DFT results

* Ru(0001)-p(2×2)-O (θ = 1/4, hcp sites), surface Ru atom (bonded to O and 9 Ru, and to N of the adsorbate; 0.9 Å below the adsorbate-free surface's top heavy atom) beside intact adsorbed HfCp(NMe2)3, at a coverage of 0.99/nm²: r2SCAN+rVV10 length of the Ru–O bond 2.11 Å, Ru-Ru bond length (min) 2.55 Å, d_max(Ru–Ru) 2.93 Å, r(Ru_surf–N_ads) 2.23 Å